First-principles data

According to TASK on r2SCAN+rVV10 geometries, 2H-WSe₂ (P63/mmc) doped on the Se site to N/(N + Se) = 6.25% (2.0×10²¹ cm⁻³) (layered bulk crystal, periodic neutral dopants, pristine r2SCAN+rVV10 cell, no SOC) (remark: not checked against measurements; its carriers are neither clearly free nor bound) has a ΔE_C on doping (host-core aligned) of 0.150 eV, a band-unfolding weight of the CBM state of 82 % and a fraction of the conduction band edge state on nitrogen of 0.5 %.

According to r2SCAN meta-GGA, InGaZnO4 (R3m) with Nb on 25% of the Zn sites (3.1×10²¹ cm⁻³) (crystal with Ga and Zn in separate layers, periodic array of neutral dopants, at the undoped r2SCAN lattice, no spin-orbit coupling) (remark: not checked against measurements) has a ΔE_C on doping (host-core aligned) of -0.020 eV, a band-unfolding weight of the CBM state of 96 %, a fraction of the conduction band edge state on niobium of 1.3 % and a CBM exchange splitting ΔE_ex (minority − majority) of 0.063 eV.

According to LAK on r2SCAN geometries, heavily Al-doped 4H-SiC (P6_3mc) with 2.08% substitution on the C sublattice (1.0×10²¹ cm⁻³) (neutral dopant in a periodic supercell, hexagonal site with 4 Si neighbors, undoped r2SCAN lattice parameters, 3m site symmetry, without SOC) (remark: not checked against measurements; another form is close in energy, and other methods may prefer it) has a ΔE_C on doping (host-core aligned) of -0.028 eV, a band-unfolding weight of the CBM state of 96 %, a fraction of the conduction band edge state on aluminum of 2.0 % and a CBM exchange splitting ΔE_ex (minority − majority) of 0.015 eV.

At the TASK on r2SCAN geometries level, 3C-SiC (space group F-43m) with 1.56% of the C atoms replaced by Sb (7.6×10²⁰ cm⁻³) (periodic neutral impurities, r2SCAN lattice of the undoped host, spin-orbit coupling neglected) (remark: not checked against measurements) shows a ΔE_C on doping (host-core aligned) of -0.095 eV, a band-unfolding weight of the CBM state of 98 % and a fraction of the conduction band edge state on antimony of 2.5 %.

According to LAK on r2SCAN geometries, heavily Sn-doped 4H-SiC (P6_3mc) with 2.78% substitution on the C sublattice (1.3×10²¹ cm⁻³) (neutral dopant in a periodic supercell, hexagonal site with 4 Si neighbors, undoped r2SCAN lattice parameters, 3m site symmetry, without SOC) (remark: not checked against measurements; another form is close in energy, and other methods may prefer it) has a ΔE_C on doping (host-core aligned) of -0.112 eV, a band-unfolding weight of the CBM state of 91 % and a fraction of the conduction band edge state on tin of 5.5 %.

At the TASK on r2SCAN+rVV10 geometries level, 2H-MoSe₂ (P63/mmc) with a substitutional N_Se density of 6.7×10²⁰ cm⁻³ (2.08% of the Se sublattice) (layered bulk crystal, periodic neutral dopants, pristine r2SCAN+rVV10 cell, no SOC) (remark: not checked against measurements; its carriers are neither clearly free nor bound) shows a ΔE_C on doping (host-core aligned) of 0.059 eV, a band-unfolding weight of the CBM state of 91 %, a fraction of the conduction band edge state on nitrogen of 0.2 % and a CBM exchange splitting ΔE_ex (minority − majority) of 0.013 eV.

At the LAK on r2SCAN geometries level, 3C-SiC (F-43m) with Ge on 1.56% of the C sites (7.6×10²⁰ cm⁻³) (periodic array of neutral dopants, at the undoped r2SCAN lattice, no spin-orbit coupling) (remark: not checked against measurements) shows a ΔE_C on doping (host-core aligned) of -0.024 eV, a band-unfolding weight of the CBM state of 99 % and a fraction of the conduction band edge state on germanium of 1.3 %.

According to TASK on r2SCAN geometries, 3C-SiC:N (F-43m, [N] = 1.8×10²¹ cm⁻³, 3.7% of Si sites) (neutral dopant in a 3m configuration, repeated periodically, cell clamped at the dopant-free r2SCAN lattice, SO coupling ignored) (remark: not checked against measurements) has a ΔE_C on doping (host-core aligned) of 0.124 eV, a band-unfolding weight of the CBM state of 84 %, a fraction of the conduction band edge state on nitrogen of 7.1 % and a CBM exchange splitting ΔE_ex (minority − majority) of -0.160 eV.

At the LAK on r2SCAN geometries level, heavily Ga-doped 4H-SiC (P6_3mc) with 2.78% substitution on the C sublattice (1.3×10²¹ cm⁻³) (neutral dopant in a periodic supercell, hexagonal site with 4 Si neighbors, undoped r2SCAN lattice parameters, 3m site symmetry, without SOC) (remark: not checked against measurements; another form is close in energy, and other methods may prefer it) shows a ΔE_C on doping (host-core aligned) of -0.022 eV, a band-unfolding weight of the CBM state of 94 %, a fraction of the conduction band edge state on gallium of 4.0 % and a CBM exchange splitting ΔE_ex (minority − majority) of 0.014 eV.

At the r2SCAN meta-GGA level, P-site-doped InP (F-43m) with 3.1×10²⁰ Ge atoms per cm³ (1.56% of that sublattice) (neutral dopant repeated periodically, cell clamped at the dopant-free r2SCAN+rVV10 lattice, SO coupling ignored) (remark: not checked against measurements; its carriers are neither clearly free nor bound) shows a ΔE_C on doping (host-core aligned) of 0.033 eV, a band-unfolding weight of the CBM state of 99 % and a fraction of the conduction band edge state on germanium of 0.5 %.

According to LAK on r2SCAN geometries, GaN (P63mc) with Si on 1.39% of the N sites (6.1×10²⁰ cm⁻³) (periodic array of neutral dopants, at the undoped r2SCAN lattice, no spin-orbit coupling) (remark: not checked against measurements) has a ΔE_C on doping (host-core aligned) of 0.064 eV, a band-unfolding weight of the CBM state of 96 %, a fraction of the conduction band edge state on silicon of 0.5 % and a CBM exchange splitting ΔE_ex (minority − majority) of 0.009 eV.

According to HSE06 on r2SCAN geometries, InGaZnO4 (R3m) with Sc on 25% of the Zn sites (3.1×10²¹ cm⁻³) (crystal with Ga and Zn in separate layers, periodic array of neutral dopants, at the undoped r2SCAN lattice, no spin-orbit coupling) (remark: not checked against measurements) has a ΔE_C on doping (host-core aligned) of -0.249 eV, a band-unfolding weight of the CBM state of 98 % and a fraction of the conduction band edge state on scandium of 1.6 %.

At the HSE06 on r2SCAN geometries level, ZnO (P63mc) at a doping level of 2.6×10²¹ cm⁻³ (6.25% substitution of O by S) (periodic neutral impurities, r2SCAN lattice of the undoped host, spin-orbit coupling neglected) (remark: not checked against measurements) shows a ΔE_C on doping (host-core aligned) of 0.180 eV, a band-unfolding weight of the CBM state of 94 % and a fraction of the conduction band edge state on sulfur of 2.7 %.

At the HSE06 on r2SCAN geometries level, 3C-SiC:Ga (F-43m, [Ga] = 3.0×10²¹ cm⁻³, 6.25% of C sites) (periodic neutral impurities, r2SCAN lattice of the undoped host, spin-orbit coupling neglected) (remark: not checked against measurements; its carriers are neither clearly free nor bound) shows a ΔE_C on doping (host-core aligned) of 0.063 eV, a band-unfolding weight of the CBM state of 95 % and a fraction of the conduction band edge state on gallium of 5.7 %.

According to LAK on r2SCAN geometries, 3C-SiC:Sn (F-43m, [Sn] = 1.5×10²¹ cm⁻³, 3.12% of C sites) (periodic neutral impurities, r2SCAN lattice of the undoped host, spin-orbit coupling neglected) (remark: not checked against measurements) has a ΔE_C on doping (host-core aligned) of -0.057 eV, a band-unfolding weight of the CBM state of 95 % and a fraction of the conduction band edge state on tin of 3.8 %.

According to TASK on r2SCAN geometries, 3C-SiC:B (F-43m, [B] = 1.8×10²¹ cm⁻³, 3.7% of C sites) (periodic neutral impurities, r2SCAN lattice of the undoped host, spin-orbit coupling neglected) (remark: not checked against measurements; its carriers are neither clearly free nor bound) has a ΔE_C on doping (host-core aligned) of 0.082 eV, a band-unfolding weight of the CBM state of 99 %, a fraction of the conduction band edge state on boron of 1.4 % and a CBM exchange splitting ΔE_ex (minority − majority) of 0.007 eV.